crystal, space group, theory, result
monoclinic ordered CuAlS0.5Te1.5, "C2, no. 5", r²SCAN, lattice constant a 12.92 Å; lattice constant b 5.853 Å; lattice constant c 5.862 Å
cubic InPtMg, "F-43m, no. 216", r²SCAN, lattice constant a 6.320 Å; density 8.795 g/cm³; mean distance to the nearest neighbour 2.736 Å; mean distance from In to its 4 nearest neighbours 2.736 Å